Computed values

At the rev-vdW-DF2 level, CH3OH* on O-precovered Mo(110), 6.2 O nm⁻² (surface cell area 1.12 nm²) shows a net charge of the adsorbed species by Bader analysis of 0.05 e, a work function shift upon adsorption of -0.78 eV and a highest adsorbate normal-mode frequency (harmonic approximation) of 3402 cm^-1.
At the rev-vdW-DF2 level, CHOH on Ru(10-15) with 1.2 dmpd nm⁻² preadsorbed (1.69 nm² cell, dmpd: 2,4-dimethylpentadienyl) shows a net charge of the adsorbed species by Bader analysis of -0.31 e, a work function shift upon adsorption of 0.08 eV and a highest adsorbate normal-mode frequency (harmonic approximation) of 3322 cm^-1.
At the rev-vdW-DF2 level, the adsorbed acetylacetonato complex Ir(CH2CH)(acac) on Ir(100) (acac: acetylacetonate) shows a net charge of the adsorbed species by Bader analysis of -0.64 e, a ΔΦ upon adsorption (1 adsorbate per 1.86 nm²) of -0.79 eV and a highest adsorbate normal-mode frequency (harmonic approximation) of 3073 cm^-1.